First-principles data

[r2SCAN+rVV10] clean (100) facet of the cubic polymorph of TaN (distorted structure), surface Ta atom (bonded to 5 N, and to N of the adsorbate; 0.5 Å below the adsorbate-free surface's top heavy atom) beside intact adsorbed pyridine, adsorbed at a surface density of 0.65 × 10¹⁴ per cm² (remark: the thin slab distorts; the surface is metastable, as it has a lower form): d_min(Ta–N) = 2.17 Å, longest Ta–N bond = 2.33 Å, length of the Ta-N bond to the adsorbed species = 2.14 Å
[r2SCAN+rVV10//rev-vdW-DF2] SiBr3CH3 adsorbed on Si-terminated t-WSi2(112) (remark: the same calculation in rev-vdW-DF2 missed its lab check): chemisorption or physisorption energy (negative if bound) = -0.54 eV, E_form using CH4, SiH4, HBr and H2 gases as references = -2.89 eV
[HSE06 on r2SCAN+rVV10 geometries] Pca2₁ ZrO2 with Ga on 6.25% and Nb on 6.25% of the cation sites, no applied stress, one quasirandom Zr28Ga2Nb2O64 supercell, lowest-energy route found for polarity inversion of 32 f.u., path unconstrained: calculated VBM–CBM gap (at the transition state) = 4.84 eV
[r2SCAN with semicore states] amorphous indium gallium oxide with an atomic In:Ga ratio of 2:1, O atom (bonded to 2 In and 1 Ga at 2.04 to 2.16 Å), defect-free quenched configuration #1 (remark: such values missed their lab check; a learned potential made the glass): ¹⁷O C_Q = 3.87 MHz
[r2SCAN] CuAl2 (space group No. 140), interstitial nitrogen (N_{i}) diffusion, at the highest-energy transition state for diffusion along [001], N coordinated by 5 Al: lower N vibrational frequency ħω normal to the jump path in a rigid host lattice = 64 meV, ħω of N (stiffer of two modes perpendicular to the path, fixed host) = 71 meV
[r2SCAN+rVV10] free-standing (010) slab of monoclinic (P21/c) HfO2 with 6 cation layers, NH3 coverage of 1 per 26 Å² on each side (remark: not checked against measurements): average cation Bader charge in cation layer 1 from the surface (averaged over both surfaces) = 2.61 e, average cation Bader charge in cation layer 2 from the surface (averaged over both surfaces) = 2.65 e, average cation Bader charge in cation layer 3 from the surface (averaged over both surfaces) = 2.65 e
[r2SCAN] antipolar Pbca phase of ZrO2 with Sr substituted on 3.12% of the cation sites and 1.56% of the O sites vacant for charge compensation, lattice-matched to the polar phase's (111) plane under +1% biaxial strain, own minimum-energy orientation, cation disorder from a single Zr31SrO63 SQS (remark: not checked against measurements): energy referenced to the polar Pca21 film = -4.4 meV per formula unit
[PBE0-D3(BJ) on r2SCAN+rVV10 geometries] ZrO2 in non-crystalline form, reaction Zr-O + HCl → Zr-Cl + H-O of one molecule with one Zr-O bond, for one representative 2.02 Å Zr–O bond, attacked Zr coordinated by 7 O, leaving O by 3 Zr, at 107° and 145° to the breaking bond (remark: a learned potential made the glass; the molecule falls apart with no barrier; the attacked bond doesn't fully break): calculated Γ-point band gap of the product supercell = 5.95 eV